rev-vdW-DF2 run on CoNiI₄ (space group C2/m), two-dimensional (2D) nanosheet, number of layers: 2 finished: total magnetic moment per atom = 0.5 μB/atom
DFT-PBE run on RuCoGeSi (space group P2₁) finished: total magnetic moment per atom = 0.2 μB/atom
DFT-PBEsol run on PtNi₂ (space group P2/m), (001) surface, 18.8-Å-thick slab finished: total magnetic moment per atom = 0.5 μB/atom
DFT-PBE run on CoCu (space group R3̄m) finished: total magnetic moment per atom = 0.8 μB/atom
DFT-r2SCAN run on Eu₃Zn₆As₄P₂ (space group C2/m) finished: total magnetic moment per atom = 1.4 μB/atom
PW91 run on MnNbAs₂ (space group P3̄m1), (112̄0) surface, 6.8-Å-thick slab finished: total magnetic moment per atom = 0.9 μB/atom
DFT (LDA) run on Mo₈MnCoPt₂Ni₄ (space group I4/mmm) finished: total magnetic moment per atom = 0.1 μB/atom
DFT-HSE06 run on copper chromium disulfide (space group R3m), (112̄0) surface, 5.2-Å-thick slab finished: total magnetic moment per atom = 0.8 μB/atom
DFT-PBEsol run on TaNbC, (112̄0) slab, thickness ≈ 9 Å, V substituted for the outermost Ta finished: total magnetic moment per atom = 0.1 μB/atom
revPBE run on SrFe₂O₃ (space group Cmmm), (100) surface, 5.8-Å-thick slab finished: total magnetic moment per atom = 1.1 μB/atom
DFT (LDA) run on CoNiBr₄ (space group C2/m), two-dimensional (2D) nanosheet, layer number N = 1 finished: total magnetic moment per atom = 0.8 μB/atom
DFT-r2SCAN run on GdS (space group Fm-3m), (110) surface, 9.8 Å film (remark: not the ground state) finished: total magnetic moment per atom = 3.7 μB/atom
DFT-PBEsol run on molybdenum, (110) slab, thickness ≈ 9 Å, Fe substituted for the outermost Mo finished: total magnetic moment per atom = 1.3 μB/atom
DFT (LDA) run on VMnB₂ (space group Amm2) finished: total magnetic moment per atom = 0.4 μB/atom
DFT-PBE run on TiTaRuCo (space group P4mm), (110) surface, 8.7 Å film finished: total magnetic moment per atom = 0.2 μB/atom
DFT-PBE run on L12 Fe₃Pt, (111) surface, 6.5-Å-thick slab finished: total magnetic moment per atom = 2.3 μB/atom